DFT results

Within hybrid DFT (HSE06), U₂Co₃Si (space group No. 194) is found to have a calculated band gap of 0.00 eV.

CuAlF₆ (space group No. 143) was studied in optPBE-vdW (remark: doubtful: it includes the strain energy of another functional's geometry), where its energy relative to the ordered R-3 structure equals -3.008 meV per atom.

Ga₆AsBi₅ (space group No. 146) was studied in MS0 (remark: doubtful: it includes the strain energy of another functional's geometry), where its E_f equals 0.00 eV atom⁻¹.

Cs₂YbBrCl₃ (space group No. 67) was studied in MACE-MPA-0 (machine-learned potential), where its volume equals 38.9 Å³/atom.

FeSi (space group Pm-3m) (-0.5% uniaxial strain along [001]) was studied in DFT (LDA) (remark: doubtful), where its Fermi-surface average of v_F equals 1.775 10⁵ m/s.

Within DFT (LDA), K2Hg2STeSe (space group Cm) (remark: doubtful: it includes the strain energy of another functional's geometry) is found to have an E_f of -0.66 eV atom⁻¹.

Mg₂NiLi (space group No. 225) was studied in SCAN, where its volume equals 15.6 Å³/atom.

Within rVV10, C₄S₆ (space group No. 14) is found to have a direction-averaged hole mass m_h (harmonic mean) of 1.812 m₀.

V₂AgO₆ (space group No. 2) was studied in LDA+U, where its net magnetic moment μ equals 0.05 μ_B/atom.

SnSiFe₆Ge₄ (space group No. 191) was studied in MACE-MPA-0 (machine-learned potential), where its lowest zone-center optical phonon frequency (negative if imaginary) equals 74.31 cm⁻¹.

CsBaBi (space group No. 129) (at 3 GPa) was studied in DFT-PBEsol, where its C13 equals 19.34 GPa, its C33 equals 35.94 GPa, its C44 equals 0.72 GPa, its VRH Poisson's ratio equals 0.428, its polycrystalline P-wave velocity equals 2.128 km s⁻¹ and its S-wave velocity of the polycrystalline material equals 0.757 km s⁻¹.

Zr2PtCo3Si4 (space group P-4m2) was studied in vdW-DF2, where its volume equals 15.0 Å³/atom.

PuB₁₂ (space group No. 225) was studied in SCAN+rVV10, where its volume equals 7.9 Å³/atom.

PtZn₂Ag₂ (space group No. 8) was studied in DFT (r2SCAN), where its volume equals 15.3 Å³/atom.

Within r2SCAN+SOC, Pd₃PtCu₄ (space group No. 123) (P4/mmm chemical order, 33% hetero-pairs) is found to have a volume of 13.2 Å³/atom.

Pt4S5Te3 (space group Pm) was studied in MS0 (remark: doubtful: it includes the strain energy of another functional's geometry), where its E_f equals -0.35 eV atom⁻¹.